Computed values

one Ar atom on free-standing graphene with a trivacancy, in its physisorption well
functional: rev-vdW-DF2 on r²SCAN+rVV10 geometries
net spin magnetisation: 1 μ_B

phosphorus vacancy near the heterointerface of pseudomorphic In0.5Ga0.5P grown on GaAs(001), In0.5Ga0.5P side of interface 1, d = 0.7 Å, NN = 3 Ga + 1 In
functional: HSE06 hybrid DFT
remark: one site in one model
total spin magnetic moment (q = +1): 0.00 μ_B
d_min(Ga-In) across the vacancy, q = +1: 2.99 Å

interstitial-type O defect near the boundary of non-crystalline HfO2 on non-crystalline InGaZn4O7, 0.1 Å into amorphous InGaZn4O7 from interface 2, bonded to 2 O at charge +2 and to 1 Ga + 1 Hf + 1 Zn at charge -2
functional: HSE06 hybrid DFT
remark: one site in one model
total spin magnetic moment (q = +1): 1 μ_B
shortest interatomic distance from the O atom to a bonded neighbor, O, charge state +1: 1.307 Å
IAO-based partial atomic charge on O at total charge +1: -0.18 e
max. Hirshfeld spin per atom (O, q = +1): 0.55 μ_B

V_O defect in the vicinity of the interface between HfO2 and the Ga-terminated (001) surface of GaAs, 0.4 Å into the amorphous HfO2 from interface 2, the lower cation-terminated (001) face of GaAs against HfO2, at a site bonded to 2 Ga + 1 Hf
functional: HSE06 hybrid DFT
remark: one site in one model
total spin magnetic moment (q = +1): 1 μ_B
d_min(Ga-Hf) across the vacancy, q = +1: 3.28 Å
max. Hirshfeld spin per atom (Ga, q = +1): 0.28 μ_B

O interstitial near the o-Hf0.5Zr0.5O2(100)/a-SiO2 interface, 0.4 Å into the orthorhombic Hf0.5Zr0.5O2 from interface 2, bonded to 1 Hf + 1 Si + 1 Zr at charge +2, bonded to 1 Hf + 1 Si + 1 Zr at charge -2
functional: HSE06 hybrid DFT
remark: one site in one model; the defect moves or rebonds away from this site
total spin magnetic moment (q = -2): 0.00 μ_B
O–Si bond length, the shortest bond of the O atom, in charge state -2: 1.632 Å
IAO-based partial atomic charge on O at total charge -2: -0.84 e

N on O's site near the interface of monoclinic HfO2(001) on amorphous SiO2, site 0.5 Å deep in the monoclinic HfO2 layer from interface 2, with 2 Hf and 1 Si as bonding partners
functional: HSE06 hybrid DFT
remark: one site in one model
total spin magnetic moment (q = -1): 0.00 μ_B
N–Si bond length, the shortest bond of the N atom, in charge state -1: 1.701 Å
IAO-based partial atomic charge on N at total charge -1: -1.04 e

O_i near the HfO2/GaN(0001) interface, 0.3 Å into the GaN from interface 1, the Ga face, (0001), of GaN against HfO2, bonded to 1 Ga + 1 N at charge 0, bonded to 1 Ga + 2 Hf at charge -2
functional: HSE06 hybrid DFT
remark: one site in one model; the defect moves or rebonds away from this site; its depth differs with its charge
total spin magnetic moment (q = -1): 1 μ_B
O–Ga bond length, the shortest bond of the O atom, in charge state -1: 1.870 Å
IAO-based partial atomic charge on O at total charge -1: -0.76 e
max. Hirshfeld spin per atom (O, q = -1): 0.44 μ_B

O vacancy–N complex near the amorphous Al2O3/bixbyite In2O3(001) interface, 1.2 Å deep in a-Al2O3, measured from interface 1
functional: HSE06 hybrid DFT
remark: one site in one model
total spin magnetic moment (q = +4): 1 μ_B
N–O bond length, the shortest bond of the N atom, in charge state +4: 1.275 Å
IAO-based partial atomic charge on N at total charge +4: 0.10 e
max. Hirshfeld spin per atom (N, q = +4): 0.52 μ_B

near-interface V_O–F complex for SiO2 on polar-face 4H-SiC, depth 3.1 Å in a-SiO2 from interface 1, on Si-face 4H-SiC (0001)
functional: HSE06 hybrid DFT
remark: one site in one model
total spin magnetic moment (q = -1): 0.00 μ_B
F–Si bond length, the shortest bond of the F atom, in charge state -1: 1.724 Å
IAO-based partial atomic charge on F at total charge -1: -0.59 e

Si4O5N2 on Si(001), Si dangling bond (backed by three Si, a model of the Pb1 centre) with Sb in place of the Si near the interface, 1.1 Å into the Si from interface 2
functional: HSE06 hybrid DFT
remark: one site in one model
total spin magnetic moment (q = +1): 1 μ_B
Sb–Si bond length, the shortest bond of the Sb atom, in charge state +1: 2.518 Å
IAO-based partial atomic charge on Sb at total charge +1: 0.15 e
max. Hirshfeld spin per atom (Sb, q = +1): 0.59 μ_B

Ge dangling bond (backed by three O) with added Cl near the interface of nitrided GeO2 on Ge(001), 5.1 Å deep in a-GeO2, measured from interface 1
functional: HSE06 hybrid DFT
remark: one site in one model
total spin magnetic moment (q = 0): 0.00 μ_B
Cl–Ge bond length, the shortest bond of the Cl atom, in charge state 0: 2.120 Å
IAO-based partial atomic charge on Cl at total charge 0: -0.23 e

substitutional B on a threefold-coordinated Ge site with three Ge neighbors near the HfO2/Ge(001) interface, interface 2 (lower Ge(001) face in contact with HfO2), 0.6 Å into the Ge
functional: HSE06 hybrid DFT
remark: one site in one model
total spin magnetic moment (q = 0): 0.00 μ_B
B–Ge bond length, the shortest bond of the B atom, in charge state 0: 2.058 Å
IAO-based partial atomic charge on B at total charge 0: -0.35 e